trigonal MoSeTe (P-3m1), isolated sheet, 1 layer by PET-OMAD-S+D3(BJ) (machine-learned potential) -> E$_f$ -0.3 eV atom⁻¹